Computed values

L10 NiFe, Ge_Ni, 25% Ge doping by HSE12 → average DOS within approximately ±0.4 eV of the Fermi level 0.328 states/eV per atom, spin polarization near the Fermi level -38.84 %, net spin magnetic moment per cell 13.89 Bohr magnetons, max. atomic spin moment m_s 3.246 Bohr magnetons
m-ZrO2, (110) surface plane, d_slab = 7.3 Å by r2SCAN+D3(BJ)-ATM → IP 6.24 eV
In3Ga2AlAs6 (space group No. 1), P_As (site 1 of 3), 1 in every 18 substituted by PET-OMat-S (machine-learned potential) → energy of substitution -0.04 eV
K2Mg2Si2O7 (space group No. 162) by DFT-PBEsol → formation energy per atom -2.65 eV per atom
orthorhombic InS (space group No. 58), Rh_In, 25% Rh doping by DFT-PBEsol → lattice constant a 3.870 Å, lattice parameter b 11.32 Å, lattice parameter c 3.738 Å, average distance from the impurity site to the 4 nearest atoms 2.374 Å, ΔV/V (per-atom volumes) -11.36 %
HfNbCS (space group No. 187), (11-20) surface plane, d_slab = 5.0 Å by DFT-r2SCAN → WF 3.62 eV
SrAu2AgZn2 (space group No. 164), (10-10) surface plane, d_slab = 11.6 Å by MS-B86bl (remark: doubtful: it includes the strain energy of another functional's geometry) → surface energy γ 0.97 J m⁻²
MgCN2 (space group I-42d), (110) surface, 6.3 Å film by DFT-HSE06 → calculated direct band gap 5.668 eV
MgAg2TeSe4 (space group No. 74), (110) surface plane, d_slab = 8.3 Å by DFT-HSE06 → WF 4.96 eV
BaAgZn2 (space group No. 166) by DFT-HSE06 → calculated electronic band gap 0.00 eV
Ba2CaCu2ZnO6 (space group P4/mmm), (101) surface, 11.0 Å film by WC → surface energy γ 0.85 J m⁻²
Ta2AlC (space group R3m), (11-20) surface, 7.7 Å film by DFT-HSE06 → calculated electronic band gap 0.00 eV [measured: bulk Ta2AlC (211 MAX phase, P63/mmc): band gap = 0 eV (a metal, no gap)]
CsCu2Cl2I (space group No. 11) by DFT-HSE06 → lattice constant a 7.776 Å, lattice parameter b 5.696 Å, lattice parameter c 8.956 Å, mass density 4.103 g/cc, ⟨d_NN⟩ 2.605 Å, β angle of the conventional unit cell 110.9 deg
CsPbBr3 (space group Cmcm), (100) surface, 6.7 Å film by DFT-HSE06 → calculated direct band gap 2.357 eV
HgPtCl6 (space group C2/m), sheet, 1 layer by r2SCAN+D3(BJ) → cleaving energy 0.24 J m⁻²
TaCoGe (space group F-43m), Ru substituting for Co, 1 in 8 by r2SCAN+rVV10 → energy of substitution 1.28 eV